r2SCAN+D4 gives Bi2Sb2Br3Cl [#6] a volume of 34.0 Å³/atom. r2SCAN gives BaIn2Pb2 [#12] a formation energy of -0.35 eV/atom.